DFT results

Crystal  Symmetry  Functional  Remark  E_f [eV per atom]
ordered Zr0.25Hf0.75O2  Cm  PBEsol  doubtful: it includes the strain energy of another functional's geometry  -3.46